Computed values

We ran rev-vdW-DF2 on ordered W0.5Mo0.5S2 [Pm] (+2.25% biaxial strain in the (001) plane) and found that its mean electron effective mass is 0.56 electron masses.
When SrZrPt2Ga2 [Imm2] (at 0.5 GPa) is calculated with PET-OMat-S (machine-learned potential), the volume is 21 Å³ per atom.
When CaMg2Sb2 [P-3m1] is calculated with PBE0@PBE, the computed smallest direct gap is 2.606 eV.
When Nb6CoCu [Pm-3] (+0.8% uniaxial strain along [001]) is calculated with r²SCAN, the density of states within about 0.2 eV of the Fermi level is 0.860 states/eV per atom, the energy relative to the unstrained cell is 0.969 meV/atom and the uniaxial stress, positive in tension is 2.542 GPa.
We ran GGA-PBE on tetragonal WO3 [P4/ncc] and found that its formation energy is -2.2 eV per atom. In experiments on WO3 (P21/c), the formation enthalpy is -199 kcal/mol.
We ran rev-vdW-DF2 on PtSnWTe6 [P3m1] and found that its density is 8.470 g/cm³, its mean distance to the nearest neighbour is 2.821 Å, its lattice constant a is 3.959 Å, its lattice constant c is 18.25 Å and its mean distance from the Te site to its 3 nearest neighbours is 2.826 Å.
When Ni5Se8 [C2/m] is calculated with PET-OMat-S (machine-learned potential), the bulk modulus is 66 GPa.
We ran MACE-MPA-0 (machine-learned potential) on CaY2FeO6 [R-3] and found that its lowest optical phonon at the zone centre (negative if imaginary) is 146.6 cm⁻¹.
When ScSr2VO6 [P4/mmm] (at 2 GPa) is calculated with CHGNet 0.3.0 (machine-learned potential), the volume is 13 Å³ per atom.
We ran GGA-PBE on TaNbVN3 [P-6] (remark: doubtful) and found that its density of states within about 0.2 eV of the Fermi level is 0.185 states/eV per atom.
When a sheet of Sc2SeTe2 is calculated with GGA-PBE, the hole mass (harmonic mean over directions) is 0.191 m_e.
When GeSi13 [R3m] (-3% uniaxial strain along [1-100]) is calculated with GFN1-xTB (tight binding), the energy relative to the unstrained cell is 7.760 meV/atom and the uniaxial stress, positive in tension is -3.727 GPa.
When ordered Mg0.25Cd0.5Hg0.25Te [Pm] (-1.5% uniaxial strain along [010]) is calculated with SevenNet-0+D3(BJ) (machine-learned potential), the energy relative to the unstrained cell is 0.615 meV/atom and the uniaxial stress, positive in tension is -0.362 GPa.
When ordered MoSSe0.75Te0.25 [Pm] is calculated with HSE06@PBE, the computed band gap is 1.2 eV.
When ZrVSi2 [Immm] is calculated with vdW-DF-cx (remark: without LO-TO splitting), the highest zone-center phonon frequency is 377 cm⁻¹.
When InB5P2Sb4 [P3m1] (on the lattice of InB5As2Sb4) is calculated with MS2, the density of states within about 0.4 eV of the Fermi level is 0.061 states/eV per atom.
When Pd3Ni3In2Sb2 [Pmm2] is calculated with GGA-PBEsol, the volume is 17 Å³ per atom.
When NaGaSeTe [P-6m2] is calculated with LDA, the volume is 29 Å³ per atom.
We ran rev-vdW-DF2 on ordered Hf0.5Ti0.5S2 [P-3m1] (+2% biaxial strain in the (0001) plane) (remark: without LO-TO splitting) and found that its highest zone-center phonon frequency is 332 cm⁻¹.
We ran GGA-PBE on MgCd2BeTe4 [Cm] and found that its volume is 32 Å³ per atom.
We ran PET-OMat-S (machine-learned potential) on Mg7S6Se [Imm2] and found that its volume is 24 Å³ per atom.
When Mn5S8 [C2/m] is calculated with TPSS (remark: doubtful: it includes the strain energy of another functional's geometry), the formation energy is -0.5 eV per atom.
We ran PET-OMat-S (machine-learned potential) on AgPb3 [I4/mmm] and found that its volume is 28 Å³ per atom.
We ran MACE-MPA-0 (machine-learned potential) on IrRhCo2 [R-3m] and found that its volume is 13 Å³ per atom.